DFT results

| Formula | Symmetry | Case | Functional | Remark | Result |
|---|---|---|---|---|---|
| InGaP2 | P3m1 | +1.5% biaxial strain in the (0001) plane, other dimensions held | PET-OMat-S (machine-learned potential) | - | E_strained − E_unstrained 5.071 meV atom⁻¹; average in-plane stress (tensile positive) 2.221 GPa |
| Zr2SrBaAs4O16 | C2/m, No. 12 | +1.2% shear strain between [010] and [001] | r²SCAN | - | E_strained − E_unstrained 0.215 meV atom⁻¹; shearing stress (τ) 0.354 GPa |
| ZrCu2Tl2Se4 | C2/m, No. 12 | +1% biaxial strain in the (001) plane, other dimensions held | r²SCAN | - | E_strained − E_unstrained 1.406 meV atom⁻¹; average in-plane stress (tensile positive) 1.064 GPa |
| Fe3Al2Si | P-3m1 | -1% biaxial strain in the (0001) plane | PBEsol | doubtful | E_strained − E_unstrained 3.432 meV atom⁻¹ |
| GaV2C | P63/mmc, No. 194 | -1% uniaxial strain along [1-100] | PET-MAD-S 1.6 (machine-learned potential) | - | E_strained − E_unstrained 0.983 meV atom⁻¹; uniaxial stress (tension positive) -2.653 GPa |
| PbZrO3 | P21/m | +2.4% uniaxial strain along [010], other dimensions held | r²SCAN | - | E_strained − E_unstrained 4.067 meV atom⁻¹; uniaxial stress (tension positive) 4.139 GPa |
| WMoSi4 | P4/nmm, No. 129 | +2% biaxial strain in the (001) plane | SevenNet-l3i5 (machine-learned potential) | - | E_strained − E_unstrained 15.10 meV atom⁻¹; average in-plane stress (tensile positive) 8.592 GPa |
| Ga3In2As5 | Imm2, No. 44 | +1% biaxial strain in the (001) plane | PBEsol | - | E_strained − E_unstrained 1.321 meV atom⁻¹; average in-plane stress (tensile positive) 0.901 GPa |
| BaCr2O5 | Pmmn | +1.5% uniaxial strain along [001] | r2SCAN+rVV10 | - | E_strained − E_unstrained 0.340 meV atom⁻¹; uniaxial stress (tension positive) 0.543 GPa |
| hexagonal WO3 | P6/mmm | +2.25% shear strain between [1-100] and [0001] | PBEsol | - | E_strained − E_unstrained 1.425 meV atom⁻¹; shearing stress (τ) 1.341 GPa |
| Ga8Te3Se5 | P3m1 | +4.5% biaxial strain in the (0001) plane, other dimensions held | PET-MAD-S 1.6+D3(BJ) (machine-learned potential) | - | E_strained − E_unstrained 33.27 meV atom⁻¹; average in-plane stress (tensile positive) 4.059 GPa |
| Ba6SiGeO2 | I-42m, No. 121 | +3% uniaxial strain along [110] | PBEsol | - | E_strained − E_unstrained 4.355 meV atom⁻¹; uniaxial stress (tension positive) 1.603 GPa |
| Al3NiCoIrZr3 | P-6, No. 174 | +3.6% biaxial strain in the (0001) plane, other dimensions held | SevenNet-0 (machine-learned potential) | - | E_strained − E_unstrained 33.33 meV atom⁻¹; average in-plane stress (tensile positive) 8.374 GPa |
| GaNaCl3Br | Cm, No. 8 | -1.2% uniaxial strain along [010] | PBEsol | - | E_strained − E_unstrained 0.438 meV atom⁻¹; uniaxial stress (tension positive) -0.111 GPa |
| TaN | P-62m | +3% uniaxial strain along [1-100], other dimensions held | PBEsol | - | E_strained − E_unstrained 16.45 meV atom⁻¹; uniaxial stress (tension positive) 15.48 GPa |
| Sc2GaAlN4 | I-4 | +1.5% uniaxial strain along [110] | MACE-MPA-0 (machine-learned potential) | - | E_strained − E_unstrained 1.035 meV atom⁻¹; uniaxial stress (tension positive) 1.662 GPa |